Formula; Space group; Case; Functional; Remark; Result; observed
C8H4N4O2Pb; C2221; -; r2SCAN+rVV10; -; "me* along b 9.5 mₑ; electron effective mass along [001] 14 mₑ; effective electron mass in the a direction 22 mₑ"; -
NpCaNa2Se4; P2/m; -; r2SCAN+rVV10; -; "b-axis hole effective mass 0.57 mₑ; hole mass along the a-axis 3.7 mₑ"; -
LaAsO3; P2_1/c; -; DFT-r2SCAN; -; "effective mass of electrons at an angle of 2° to the normal of the (100) plane 0.72 mₑ; electron effective mass at 2° from the c axis 1.7 mₑ; me* along b 7.0 mₑ"; -
BaSb2Se4; Cc; Sb-121 Mossbauer data; r2SCAN+rVV10; -; mean IS (vs. InSb) -5.81 mm/s; -
Sn3ZnSr2; P6_3/mmc; -; DFT-r2SCAN; -; formation energy per atom -0.62 eV/atom; -
Ca2Pd5Cu5; Pmmm; -; DFT-r2SCAN; -; "ε1 at 633 nm -5.6; dielectric loss factor ε″ at 633 nm wavelength 15"; -
PdNi; Cmcm; -; DFT-r2SCAN; -; "magnetic polarization J 0.50 T; P(EF) -79 %"; -
LaCaRbBr6; P-31c; -; r2SCAN+rVV10; -; energy separation between the two highest valence bands 0.00 eV; -
Pt6VMg; P4/mmm; -; DFT-r2SCAN; metallic, and in good metals electrons carry most of the heat; "Pugh's ratio B/G 2.23; speed of longitudinal sound waves 4.61 km s⁻¹; sound velocity vT (shear mode) 2.44 km s⁻¹; average acoustic velocity 2.73 km s⁻¹; TD 330 K; κph,min 0.87 W/(m K)"; -
Au2ScCa2; P4/mbm; -; DFT-r2SCAN; -; "scandium 3d occupation number per atom 1.9; mean energy of the filled scandium 3d states measured from the Fermi level -1.45 eV; gold 5d occupation number per atom 9.8; mean energy of the filled gold 5d states measured from the Fermi level -5.01 eV"; -
α-samarium(III) sulfide; Pnma; -; DFT-HSE06; 4f levels left out; calculated smallest direct band-gap energy Eg,dir 1.50 eV; band gap 1.71 eV (orthorhombic)
Sr2ZnIn; P4/mmm; -; DFT-r2SCAN; -; "imaginary part of the interband dielectric function at 3 eV 4.5; imaginary part of the interband dielectric function at 5 eV 5.3"; -